With transition-state theory on HSE06-D3(BJ)//r²SCAN+rVV10, we obtain for the reaction O-H* + MoCl5 → O-MoCl4* + HCl on a-WO3 surface (4.1 OH nm⁻²) representing the native oxide of tungsten (1.46 nm² cell, gas at 10 Pa) (remark: r2SCAN+rVV10 missed its lab check on sticking probabilities; a lower path may exist; one patch of a glass that a learned potential made) an Arrhenius activation energy for reaction from the adsorbed state (250 °C) of 1.18 eV, a log10 of the surface reaction rate constant relative to the adsorbed state, k in s⁻¹, T = 250 °C of 2.4, a log10(k_rev/s⁻¹) at 250 °C of 11.9 and a log10 γ (γ = reaction probability per collision) at 250 °C of -3.0.
Calculations on the reaction O-H* + RuO4 → O-RuO3(OH)* on α-cristobalite SiO2(101) with 4.9 single silanols per nm² (1.63 nm² cell, gas at 10 Pa) with transition-state theory on r²SCAN+rVV10 (remark: this method missed its lab check on sticking probabilities) yield an Arrhenius activation energy for reaction from the adsorbed state (250 °C) of 1.18 eV, a log10 of the prefactor of the reaction from the adsorbed state in s⁻¹ at 250 °C of 11.8, a log10 of the surface reaction rate constant relative to the adsorbed state, k in s⁻¹, T = 250 °C of 0.5, a log10(k_rev/s⁻¹) at 250 °C of 10.8 and a log10 of forward reaction events per site per second at 250 °C, disregarding the reverse reaction of -7.2.
Calculations on the reaction N-H* + MoO2Br2 → N-MoO2Br* + HBr at a full inhibitor layer of acetylacetone (enol) (bound by Hacac + NH2* → C5H7O2* + NH3; 3.4 per nm²), less one molecule per cell, on a-Si3N4 with an areal density of 4.3 per nm² for NH2 and 4.3 per nm² for NH (1.16 nm² cell, gas at 10 Pa) with transition-state theory on HSE06-D3(BJ)//r²SCAN+rVV10 (remark: not checked against measurements; from a constrained structure, not a true saddle; its edge-sharing tetrahedra may be unusually reactive; one patch of a glass that a learned potential made; the products lie above the transition state; the slab has a lower form; with estimated vibrations) yield an Arrhenius activation energy for reaction from the adsorbed state (400 °C) of 0.98 eV, a log10 of the surface reaction rate constant relative to the adsorbed state, k in s⁻¹, T = 400 °C of 5.9 and a log10 γ (γ = reaction probability per collision) at 400 °C of -4.7.
With transition-state theory on rev-vdW-DF2//r²SCAN+rVV10, we obtain for the reaction HfCl4 → HfCl3* + Cl* at a full inhibitor layer of trimethoxy(phenyl)silane (bound by SiPh(OMe)3 → SiC9H13O3* + ½ H2; 1.3 per nm²), less one molecule per cell, on W (110), bare (1.48 nm² cell, gas at 10 Pa) (remark: not checked against measurements; with estimated vibrations) an Arrhenius activation energy for reaction from the adsorbed state (250 °C) of 0.11 eV, a log10 of the surface reaction rate constant relative to the adsorbed state, k in s⁻¹, T = 250 °C of 12.1, a log10(k_rev/s⁻¹) at 250 °C of 11.7 and a log10 of forward reaction events per site per second at 250 °C, disregarding the reverse reaction of 4.1.